{"formula": "NaP3H2", "sg": "Cc", "xc": "r2SCAN", "net moment [μB/atom]": 0.0}